Calculated properties

V3C2Si [P63/mmc] by PET-MAD-S 1.6 (machine-learned potential) -> average volume per atom 10.5 Å3/atom
AlB5N6 [R3] by GFN1-xTB (tight binding) -> average volume per atom 6.8 Å3/atom